## NpPt3 in P63/mmc
PBEsol results
cell parameter a: 5.781 Å
cell parameter along the c axis: 9.498 Å
measured: a = 5.806 Å (TiNi3 type)

## MnFe6Pt2Ni in P4mm, Co_{Fe} (next to 8 Fe and 4 Ni), doped with 16.7% cobalt
PBEsol results
cell parameter a: 2.660 Å
cell parameter along the c axis: 16.70 Å
doped-site bond distance d_avg, averaged over the 12 nearest neighbours: 2.495 Å
ΔV/V (per-atom volumes): -0.608 %

## La2GaAl7 in P4mm
PBEsol results
cell parameter a: 4.267 Å
cell parameter along the c axis: 11.25 Å

## Mn2Ni5Si in Pbam
r2SCAN results
cell parameter a: 4.966 Å
b lattice parameter: 9.824 Å
cell parameter along the c axis: 3.705 Å

## aluminum antimonide (AlSb) in P63/mmc
r2SCAN results
cell parameter a: 4.141 Å
cell parameter along the c axis: 6.299 Å
volumetric mass density: 5.282 g/cm³
mean NN distance: 2.863 Å
mean bond length at the Sb site for 6-fold coordination: 2.863 Å
measured: AlSb (zincblende, F-43m): density = 4.22 g/cm³

## Ga2Al3BAs6 in Pm, In_{Ga} (site 2 of 2), 1 in every 4 substituted
r2SCAN results
cell parameter a: 6.830 Å
b lattice parameter: 3.936 Å
cell parameter along the c axis: 9.672 Å
doped-site bond distance d_avg, averaged over the 4 nearest neighbours: 2.570 Å
ΔV/V (per-atom volumes): 2.036 %

## NbNi2Al5 in I4/mmm
r2SCAN results
cell parameter a: 3.946 Å
cell parameter along the c axis: 14.18 Å
volumetric mass density: 5.194 g/cm³
mean NN distance: 2.492 Å
min. internuclear distance: 2.392 Å

## TiCo4Cu in F-43m, Pt_{Cu}, 1 in every 4 substituted
PBEsol results
cell parameter a: 6.530 Å
doped-site bond distance d_avg, averaged over the 16 nearest neighbours: 2.747 Å
ΔV/V (per-atom volumes): 1.154 %